compound  symmetry  system  expt.  method  remark  formation energy from the elements [eV atom⁻¹]
Co$_{2}$NiPtSi$_{4}$  Pmm2, No. 25  superlattice with 1/1 periodicity  -  LDA  doubtful: it includes the strain energy of another functional's geometry  -0.55
GeBi$_{2}$SeTe$_{3}$  -  2D sheet  -  rev-vdW-DF2  -  -0.18
PbGeZn$_{2}$O$_{4}$  P4mm, No. 99  superlattice with 2/2 periodicity  -  rev-vdW-DF2  -  -1.14
Hf2Zr2H7O  Pm  2 + 2 superlattice  -  SevenNet-l3i5 (machine-learned potential)  -  -0.76
ZrSSe  -  2D sheet  -  PBE+D3(BJ)  -  -1.40
MoS$_{2}$  -  2D sheet  -  LAK  doubtful: it includes the strain energy of another functional's geometry  -0.92
ordered In$_{0.5}$Al$_{0.5}$P$_{0.5}$Sb$_{0.5}$  P3m1, No. 156  -  -  GGA-PBE  -  -0.15
TiMoSiGe  P3m1, No. 156  superlattice with 1/1 periodicity  -  LDA  doubtful: it includes the strain energy of another functional's geometry  -0.35
AuNiPdSn  P3m1, No. 156  -  -  LDA  doubtful: it includes the strain energy of another functional's geometry  -0.07
W$_{6}$ReMo  P$\bar{4}$m2, No. 115  superlattice with 1/1 periodicity  -  MACE-MPA-0 (machine-learned potential)  -  0.13
FeSeS  P2/m, No. 10  superlattice with 1/1 periodicity  -  GGA-PBEsol  -  -0.54
ordered MgTe$_{0.5}$Se$_{0.5}$  P4/nmm, No. 129  superlattice with 4/4 periodicity  -  GGA-PBEsol  -  -1.06
Fe$_{4}$CoCuNi$_{2}$  P4/mmm, No. 123  superlattice with 2/2 periodicity  -  MACE-MPA-0 (machine-learned potential)  -  0.03
BiSbTe3  -  sheet  -  PBE+D3  doubtful: it includes the strain energy of another functional's geometry  -0.11
Pb2CSi  P-4m2  -  -  r2SCAN+D3(BJ)  doubtful: it includes the strain energy of another functional's geometry  1.09
ordered Ta$_{0.5}$Nb$_{0.5}$C  Pmma, No. 51  -  -  GGA-PBE  -  -0.53
In$_{3}$PAsSb  Imm2, No. 44  -  -  r²SCAN  -  -0.30
PdAuSn$_{4}$Bi$_{4}$  C2, No. 5  superlattice with 1/1 periodicity  -  GGA-PBEsol  -  -0.13
ordered CdS$_{0.25}$Se$_{0.25}$Te$_{0.5}$  Pm, No. 6  -  -  LDA  doubtful: it includes the strain energy of another functional's geometry  -0.42
1T-SnSe$_{2}$  -  -  formation enthalpy = -121.34 kJ/mol, or -0.41919 eV/atom  PBE+D3  doubtful: it includes the strain energy of another functional's geometry  -0.36
ordered In$_{1.5}$Al$_{0.5}$NSb  Pmm2, No. 25  -  -  GGA-PBEsol  -  0.05
Al$_{2}$CO  R3m, No. 160  -  -  MACE-MPA-0 (machine-learned potential)  -  -1.18
ordered Cd$_{0.75}$Zn$_{0.25}$S$_{0.5}$Te$_{0.25}$Se$_{0.25}$  Pm, No. 6  superlattice with 2/2 periodicity  -  GGA-PBE  -  -0.55
ordered SnS$_{0.25}$Se$_{0.75}$  Pm, No. 6  -  -  LDA  doubtful: it includes the strain energy of another functional's geometry  -0.44
Al2NP  P3m1  -  -  GGA-PBE  -  -0.68
VWSi$_{2}$C$_{4}$  P3m1, No. 156  superlattice with 1/1 periodicity  -  PET-MAD-S 1.6 (machine-learned potential)  -  0.09
ordered Sn$_{0.5}$Si$_{0.5}$O$_{2}$  Pmn2$_{1}$, No. 31  -  -  GGA-PBE  doubtful: it includes the strain energy of another functional's geometry  -1.95
ZrSnGeSiO$_{8}$  Pm, No. 6  superlattice with 1/1 periodicity  -  r²SCAN  doubtful: it includes the strain energy of another functional's geometry  -2.48
LaScTaNbO$_{8}$  P1, No. 1  superlattice with 2/2 periodicity  -  GGA-PBEsol  -  -3.19
MgScAu$_{6}$  P$\bar{3}$m1, No. 164  superlattice with 2/2 periodicity  -  GGA-PBE  -  -0.49
TaWN  R3m, No. 160  superlattice with 1/1 periodicity  -  LDA  -  -0.69
HfSnCl$_{8}$  P$\bar{1}$, No. 2  superlattice with 2/2 periodicity  -  PBE+D3(BJ)  -  -1.49